First-principles data

crystal, system, method, remark, single stable charge state over the full range of EF in the Si gap [e]
regular Si-Si bond with added NH near the interface of SiO2 on Si(001) (model 2), "z = 1.9 Å into Si, with z = 0 at interface 1", HISS, one site in one model; shallow levels aren't counted; a lower structure may be missing, 0.00